## Al3O7P in R3m
PBE results
ρ: 3.24 g/cm³
energy relative to competing phases: 32 meV/atom
cohesion energy: 6.00 eV per atom